Computed values

compound; space group; method; remark; result
MnRu5Al4; P4/mmm, #123; DFT-r2SCAN; -; "maximum on-site magnetic moment 3.16 Bohr magnetons; μ_0M_s 0.00 T; unsigned degree of spin polarisation at EF 0.00 %; energetic preference for ferromagnetism over the lowest-lying alternative ordering -12 meV per magnetic atom"
Y2Co3Ge5; Ibam; DFT-r2SCAN; -; "maximum on-site magnetic moment 0.93 Bohr magnetons; μ_0M_s 0.06 T; unsigned degree of spin polarisation at EF 9 %; energetic preference for ferromagnetism over the lowest-lying alternative ordering 6 meV per magnetic atom"
ilmenite-type ZnMnO3; -; r²SCAN+U; -; "maximum on-site magnetic moment 2.65 Bohr magnetons; μ_0M_s 0.72 T; energetic preference for ferromagnetism over the lowest-lying alternative ordering 5 meV per magnetic atom"
La4SeS2; R-3m, #166; DFT-r2SCAN; -; "maximum on-site magnetic moment 0.15 Bohr magnetons; μ_0M_s 0.00 T; unsigned degree of spin polarisation at EF 0.00 %"
PdGa7Rh8F48; R-3, #148; DFT-r2SCAN; the magnetic order is undecided; "maximum on-site magnetic moment 0.67 Bohr magnetons; μ_0M_s 0.02 T; energetic preference for ferromagnetism over the lowest-lying alternative ordering 0.0 meV per magnetic atom"
orthorhombic gadolinium chromite; -; r²SCAN+U+rVV10; the magnetic order is undecided; "maximum on-site magnetic moment 6.85 Bohr magnetons; μ_0M_s 0.00 T; energetic preference for ferromagnetism over the lowest-lying alternative ordering -27 meV per magnetic atom"
Zr11VO24; P1, #1; DFT-HSE06; the magnetic order is undecided; "maximum on-site magnetic moment 0.74 Bohr magnetons; μ_0M_s 0.03 T; energetic preference for ferromagnetism over the lowest-lying alternative ordering 0.0 meV per magnetic atom"
olivine MgFeSiO4; -; r²SCAN+U; -; "maximum on-site magnetic moment 3.46 Bohr magnetons; μ_0M_s 0.00 T; energetic preference for ferromagnetism over the lowest-lying alternative ordering -13 meV per magnetic atom"
Ti16MnC8As7; P-6m2, #187; DFT-PBEsol; -; "maximum on-site magnetic moment 3.28 Bohr magnetons; μ_0M_s 0.00 T; unsigned degree of spin polarisation at EF 0.00 %; energetic preference for ferromagnetism over the lowest-lying alternative ordering -48 meV per magnetic atom"
Ni3Pt4Ga; I4/mmm, #139; DFT (LDA); the magnetic order is undecided; "maximum on-site magnetic moment 0.49 Bohr magnetons; μ_0M_s 0.21 T; unsigned degree of spin polarisation at EF 29 %; energetic preference for ferromagnetism over the lowest-lying alternative ordering 2 meV per magnetic atom"
HfAg; Cmcm; DFT-r2SCAN; the magnetic order is undecided; "maximum on-site magnetic moment 0.26 Bohr magnetons; μ_0M_s 0.00 T; unsigned degree of spin polarisation at EF 0.00 %"
Sc6Rh5; I4/mmm, #139; DFT-r2SCAN; the magnetic order is undecided; "maximum on-site magnetic moment 0.34 Bohr magnetons; μ_0M_s 0.09 T; unsigned degree of spin polarisation at EF 23 %; energetic preference for ferromagnetism over the lowest-lying alternative ordering 1 meV per magnetic atom"